Calculated properties

According to r2SCAN+rVV10, the reaction Ru(tmm)(CO)3 → Ru(tmm)(CO)2* + CO* (Ru(tmm)(CO)3 = tricarbonyl(trimethylenemethane)ruthenium) at a full inhibitor layer of C6H6 (bound by C6H6 → C6H6*; 2.5 per nm²), less one molecule per cell, on bare Ru(0001) (1.57 nm² cell) (remark: not checked against measurements) has a saddle-point energy relative to the isolated reactants of -3.96 eV, an activation energy Ea referenced to the adsorbed state of 0.05 eV, a ΔE‡ shift of the TS level by the inhibitor (inhibited − uninhibited, best site on each) of -0.02 eV and a reaction energy from the separated reactants to the adsorbed products of -4.35 eV.
According to ωB97X-D3(BJ), gaseous InMe(dmae) (name: (2-dimethylaminoethoxo)(methyl)indium) has a central atom–ligand distance d(In–C) of 2.188 angstrom, an In–O distance of 2.061 angstrom, an In–N distance of 2.397 angstrom, a C–In–N interatomic angle of 102 degrees, a C–In–O interatomic angle of 112 degrees and a N–In–O interatomic angle of 80 degrees.
At the r²SCAN level, the Fe interstitial (Fe_i) in zinc-blende BN (net charge +2 e) (remark: rough, as a distortion around the defect is nearly unstable) shows an on-site force constant of Fe along the softest direction of 56.2 eV/Å², a middle eigenvalue of the on-site force-constant matrix of Fe of 56.2 eV/Å² and a maximum principal value of the onsite force-constant tensor Φii of the iron atom of 58.8 eV/Å².
At the ωB97M-V//ωB97X-D3(BJ) level, the process ScCl3(CO)(g) + e⁻ → ScCl2(CO)(g) + Cl⁺(g) + 2e⁻ (remark: not checked against measurements) shows a thermodynamic threshold (T = 0 K) of 17.77 eV.
According to r2SCAN on r2SCAN+rVV10 geometries, the reaction Zr-O + H2O → Zr-OH + H-O of one molecule with one Zr-O bond in amorphous Zr2Al2O7 (mean over 2 typical bonds) (remark: barely checked against measurements; a learned potential made the glass; probably about 0.2 eV too low, to judge by coupled cluster on molecules; the search is unsure in glasses with a metal; many such bonds gave no path; the molecule may have easier ways to react; at some sites the attacked bond doesn't fully break; a higher saddle may lie on the way; at some sites a higher saddle may lie on the way) has a TS energy (relative to the isolated molecule and bare glass) of 2.27 eV.
According to r2SCAN+rVV10//rev-vdW-DF2, the reaction RhCp(CO)2* → RhCp(CO)* + CO* on Al/Rh-terminated RhAl(110) (remark: the same calculation in rev-vdW-DF2 missed its lab check) has a barrier height from the adsorbed reactant to the transition state of 0.23 eV and a transition-state energy referenced to the vapor-phase reactant of -2.75 eV.
At the a collision-limit estimate on PBE0-D3(BJ) with Lindemann falloff level, the gas-phase reaction BH2I → BH2 + I (remark: not checked against measurements) shows a log10 of the upper limit to the rate constant in s⁻¹ at 300 °C in 100 Pa of N2 of -21.0.
According to r2SCAN with HSE06 band edges, interstitial Cl in Zn2SnO4 (P4122) (remark: a lower state may be missing) has a ZPL energy for hole capture by the -1 charge state of 2.35 eV, a Franck-Condon shift dFC for capture of a hole by a center of charge -1 of 1.06 eV, a mean phonon energy ħω for hole capture at q = -1 of 35 meV, a lower bound on the electron–phonon coupling strength (Huang–Rhys S) for hole capture at defect charge -1 of 30.4, a classical hole capture barrier from the configuration coordinate diagram (initial charge -1) of 0.39 eV and an emission FWHM at 300 K for hole capture in charge state -1 of 0.59 eV.